Crystal	Case	Method	Remark	Result
an O vacancy with added S near the interface of amorphous Al2O3 on amorphous InGaZnO4	1.5 Å into the amorphous InGaZnO4 from interface 1	HISS	one site in one model; a metastable level in HSE06; the same calculation in HSE06 missed its lab check	transition level above valence band of amorphous InGaZnO4 (+1/0) 1.60 eV
V_O with added N near the a-SiO₂/a-InGaZnO₄ interface (model 2)	within non-crystalline SiO₂, 0.5 Å from interface no. 2	DFT-r2SCAN	one site in one model; includes a wider rearrangement of the stack; the same calculation in HSE06 missed its lab check	transition level above valence band of amorphous InGaZnO4 (+3/+2) 0.55 eV; transition level above valence band of amorphous InGaZnO4 (0/-1) 1.48 eV